At the r2SCAN+rVV10 level, a surface Al atom (bonded to 4 O; 3.0 Å below the adsorbate-free surface's top heavy atom) beside reacted Mo(NtBu)2(NMe2)2 (turned into C12H31MoN4 (with H from the slab, on O)) on amorphous Al2O3 with 7.2 OH per nm² (coverage 0.45 per nm²) (remark: one small patch, and a learned potential made the glass; the surface is metastable, as it has a lower form; other products may be lower) shows a distance from Al to its nearest bonded O neighbour of 1.74 Å and a max. Al-O bond distance of 1.80 Å.